Computed values

- SrGa2O4 (P21/c), Li on Sr's site, site 4e at 0.46 0.74 0.15: hybrid DFT (HSE06) transition level above valence band (0/-1) 1.15 eV, transition level below conduction band (0/-1) 3.78 eV
- beta-lithium orthotantalate, Li vacancy, site (0.19, 0.12, 0.89), multiplicity 8, Wyckoff letter f: hybrid DFT (HSE06) (remark: further charges may be stable) transition level above valence band (+1/-1) 0.91 eV, transition level below conduction band (+1/-1) 5.30 eV
- beta-silicon nitride (P6₃/m, No. 176), Hf substitutional on Si adjacent to a Ge substitutional on Si: DFT (r2SCAN) binding energy (positive if they attract) (Ge_Si(0) + Hf_Si(0) → Ge_Si–Hf_Si(0)) -0.06 eV, binding energy (positive if they attract) (Ge_Si(-2) + Hf_Si(0) → Ge_Si–Hf_Si(-2)) 0.62 eV
- TiVBi (I4/mmm): r2SCAN+rVV10 layer thickness between outermost nuclei 7.53 Å, layer strain when freed 0.7 %, layer spacing in the crystal 11.45 Å, shortest contact between layers 3.78 Å